Computed values

Crystal	Space group	System	Method	Result	experiment
SnSi7	Amm2	-	TASK	calculated bandgap 0.62 eV	-
SnSi2	I4/mmm	-	SevenNet-0 (machine-learned potential)	structural energy difference relative to the I41/amd form 15.66 meV per atom	-
TiO2	P3121	-	HSEsol	calculated bandgap 5.12 eV	TiO2 (phase not stated): band gap 3.0 eV (298 K)
Ag3Cu3Sn2	Pm	+1% uniaxial strain along [001]	PBE	cell parameter a 5.059 Å; cell parameter along the b axis 4.607 Å; unit-cell edge length c 5.885 Å; density ρ 9.103 g/cc; average nearest-neighbour interatomic distance 2.794 Å; shortest Ag–neighbor distance in the first coordination shell 2.742 Å	-